## monoclinic ZrO2, C_O-V_O, charge -1, spin 1/2, on the O site with 4 Zr at a mean 2.21 Å and the O site with 3 Zr at a mean 2.09 Å, about C1 symmetry, nucleus: Zr with 5 O at 2.07 to 2.32 Å and 1 C at 2.10 Å, 3.47 Å from the atom with the most spin
PBEsol on HSE06 geometries results
remark: not checked against measurements
e²qQ/h (⁹¹Zr): 44.0 MHz

## HfZrO4 (Pc), Ge on Hf's site, polar orthorhombic phase, Hf and Zr in alternate (001) planes, charge +1, spin 1/2, about C1 symmetry, nucleus: Zr with 7 O at 2.01 to 2.39 Å, 2.39 Å from the atom with the most spin
DD-PBE0 on HSE06 geometries results
e²qQ/h (⁹¹Zr): -51.2 MHz
atomic spin population (Voronoi partitioning): -0.005 electrons